Simulation summary

LAK on r2SCAN geometries predicts that an O atom (bonded to 3 Ga; 2.94 Å from the defect) at an O vacancy (charge 0; the missing O was bonded to 3 In and 1 Ga; nearest metals In at 1.5 Å, Ga at 1.8 Å, In at 2.6 Å, In at 2.7 Å and Ga at 3.2 Å) in amorphous InGaZnO4 of low density (5.53 g/cm³) (remark: such values missed their lab check; a learned potential made the glass; includes a lasting rearrangement of the glass) has an electric quadrupole coupling constant C_Q of the O-17 nucleus of 5.67 MHz.